Calculated properties

crystal; symmetry; case; theory; remark; result
tetragonal CdZnMg2Li4As4; I-42m; -; HSE06 hybrid DFT; -; volume per atom 19.3 Å3/atom
orthorhombic Ni3Mo; Pmmm; in the unit cell of MoPt3; SG4; -; calculated VBM–CBM gap 0.00 eV
cubic Li9NTe3; Pm-3m; -; r2SCAN meta-GGA; -; calculated VBM–CBM gap 2.38 eV
rhombohedral AuLiF2; R-3m; -; r2SCAN meta-GGA; -; volume per atom 11.9 Å3/atom
orthorhombic InAu; Pnma; -; r2SCAN meta-GGA; without LO-TO splitting; highest phonon wavenumber at q = 0 (without LO–TO splitting) 142 cm⁻¹
YAgCuIn; F-43m; -; DFT-LDA; -; lowest zone-center optical phonon frequency (negative if imaginary) 97.44 cm⁻¹
tetragonal CSi3; P-4m2; -; MS-PBEl; -; volume per atom 14.9 Å3/atom
tetragonal Al4GaN2P3; I-4m2; under biaxial strain of +1.6% in the (001) plane, other dimensions fixed; PET-OMat-S (machine-learned potential); -; "E(ε) − E(0) 6.164 meV atom⁻¹; mean in-plane normal stress in the tension-positive convention 3.737 GPa"
monoclinic RbSiH2; C2; +2% equibiaxial strain in (100); DFT (PBEsol); without LO-TO splitting; highest phonon wavenumber at q = 0 (without LO–TO splitting) 1873 cm⁻¹
SrCaGe2Se4; P2/m; -1.2% biaxial strain in the (001) plane; HSE06 hybrid DFT; -; calculated VBM–CBM gap 2.02 eV
ScLiO2; P63/mmc; -; r2SCAN meta-GGA; -; "volumetric mass density 2.793 g/cm^3; mean nearest-neighbor separation 1.854 Å; a-axis length 3.194 Å; c 11.29 Å; mean Li-site bond distance (CN = 2) 1.764 Å"
CmNi2; Fd-3m; -; HSEsol; -; volume per atom 14.8 Å3/atom